Formula & Space group & Case & Theory & E_surf [J m⁻²] \\
\hline
IrRh2Pt & P4/mmm & (110) surface, 3.8 Å film & r²SCAN & 2.6 \\